First-principles data

Formula; Case; Theory; Remark; Minimum Si-Si bond length between adsorbate and surface [Å]; Minimum adsorbate–surface Si–Mo distance [Å]; Minimum adsorbate–surface H–Mo distance [Å]; Longest Si-H bond length in the adsorbate [Å]; r(Si–Si) within the adsorbate [Å]
SiH3SiH2 on Si-terminated Mo3Si(110) with a preadsorbed CO density of 3.0 × 10¹⁴ cm⁻²; slab area 1.35 × 10⁻¹⁴ cm² per cell; rev-vdW-DF2; an adsorbate has partly split; 2.30; 2.50; 1.83; 1.69; 2.72